First-principles data

DFT-PBEsol predicts that LiLaS$_{2}$ [R$\bar{3}$m] has a calculated density of 3.932 g/cm3, an average distance from each atom to its closest neighbor of 2.801 Å, a lattice constant a of 4.117 Å, a cell length c of 18.12 Å and a mean bond length between the S site and its 6 nearest neighbours of 2.817 Å.
r²SCAN+D3(BJ) gives W$_{4}$Se$_{6}$TeS [P1] a calculated density of 8.649 g/cm3, an average distance from each atom to its closest neighbor of 2.537 Å, a lattice constant a of 6.588 Å, a unit-cell parameter b of 6.792 Å, a cell length c of 7.470 Å and a mean bond length between the W site and its 8 nearest neighbours of 2.630 Å.
DFT-PBEsol predicts that Ir$_{5}$Co$_{7}$ [P3m1] (remark: not the ground state) has a calculated density of 15.58 g/cm3, an average distance from each atom to its closest neighbor of 2.503 Å, a lattice constant a of 2.627 Å, a cell length c of 24.50 Å and a mean bond length between the Ir site and its 12 nearest neighbours of 2.612 Å.
DFT-r2SCAN gives KMn$_{2}$H$_{7}$ [Cmmm] a calculated density of 2.770 g/cm3, an average distance from each atom to its closest neighbor of 1.841 Å, a lattice constant a of 5.271 Å, a unit-cell parameter b of 9.763 Å, a cell length c of 3.635 Å and a mean distance between the H site and its first-shell neighbors of 1.789 Å.
DFT-HSE06 gives CsRbAgAs [P2$_{1}$/m] a calculated density of 4.654 g/cm3, an average distance from each atom to its closest neighbor of 3.101 Å, a lattice constant a of 6.675 Å, a unit-cell parameter b of 6.404 Å, a cell length c of 6.978 Å and a conventional-cell β of 106.3 degrees.
DFT-r2SCAN predicts that Au$_{3}$Ga [Immm] has a calculated density of 15.85 g/cm3, an average distance from each atom to its closest neighbor of 2.704 Å, a lattice constant a of 3.621 Å, a unit-cell parameter b of 4.204 Å, a cell length c of 9.093 Å and a mean bond length between the Ga site and its 8 nearest neighbours of 2.727 Å.
DFT-PBEsol predicts that InScZnO$_{4}$ [R3m] has a calculated density of 5.442 g/cm3, an average distance from each atom to its closest neighbor of 2.029 Å, a lattice constant a of 3.401 Å, a cell length c of 26.43 Å and a mean bond length between the Sc site and its 5 nearest neighbours of 2.024 Å.
DFT-r2SCAN gives In3Ga2N2Sb3 [C2] a calculated density of 6.217 g/cm3, an average distance from each atom to its closest neighbor of 2.245 Å, a lattice constant a of 12.66 Å, a unit-cell parameter b of 5.779 Å, a cell length c of 8.881 Å and a conventional-cell β of 133.8 degrees.